Simulation summary

| Compound | System | Functional | Remark | ⁶⁹Ga isotropic HFC constant [MHz] | ⁶⁹Ga principal hyperfine coupling (smallest in magnitude) [MHz] | Principal value of A(⁶⁹Ga) with the second-largest magnitude [MHz] | Principal ⁶⁹Ga hyperfine coupling constant of largest magnitude [MHz] |
|---|---|---|---|---|---|---|---|
| InGaZnO4 (amorphous) | Ga atom (neighbours O at 1.83, 1.86, 1.86 and 1.88 Å; nearest metal Zn at 3.08 Å; 4.58 Å from the defect) at an O vacancy (charge +1; the missing O was bonded to 1 In and 3 Zn; nearest metals Zn at 1.9 Å, Zn at 2.1 Å, In at 2.1 Å, Zn at 2.5 Å and Ga at 3.3 Å) | LAK on r2SCAN geometries | not checked against measurements; a learned potential made the glass; it may ionize in a larger cell; the isotropic part lacks core polarization; this form is never the stable one in HSE06 | 138 | 134 | 134 | 146 |